DFT results

r2SCAN+rVV10 run on C22H12Br4FeO2S16 (space group No. 1) finished: Fe 3d orbital occupancy per atom = 6.1, Fe 3d-band center vs. E_F (occupied states) = -5.30 eV, H 1s orbital occupancy per atom = 0.6, H 1s-band center vs. E_F (occupied states) = -7.11 eV, C 2p orbital occupancy per atom = 2.5, C 2p-band center vs. E_F (occupied states) = -6.55 eV